Calculated properties

[LAK ΔSCF on r2SCAN geometries] amorphous InGaZnO4, O atom (of a hydroxyl; neighbours Ga at 1.87 Å (which has 5 O), In at 2.09 Å (6 O); H at 0.995 Å; 1.0 Å from the defect) at an O vacancy holding two H (charge +2; as one H on metal and a hydroxyl; the missing O was bonded to 2 In, 1 Ga and 1 Zn; nearest metals In at 2.0 Å, Zn at 2.1 Å, Ga at 2.3 Å, In at 2.8 Å and Zn at 3.2 Å) (remark: a learned potential made the glass; without the cell's charged background, about 0.2 eV higher per unit of positive charge): core-level O 1s binding-energy shift (relative to its element's mean in the defect-free film) = 1.69 eV
[r2SCAN ΔSCF on r2SCAN+rVV10 geometries] dehydrated amorphous SiO2 surface exposing strained silicon atoms and bearing 1.4 free OH groups per square nanometer, O atom (in CO2; bonded to C; accepting an H bond from O) of reacted CO2 (inserted into a surface Si-O bond), adsorption density 0.69 nm⁻² (remark: not checked against measurements; one small patch, and a learned potential made the glass; the surface is metastable, as it has a lower form; other products may be lower): core-level O 1s binding-energy shift (relative to O bonded to C in gaseous CO2) = -3.41 eV, initial-state part of the O 1s shift (relative to O bonded to C in gaseous CO2) = -1.76 eV, final-state (screening) part of the O 1s shift (relative to O bonded to C in gaseous CO2) = -1.65 eV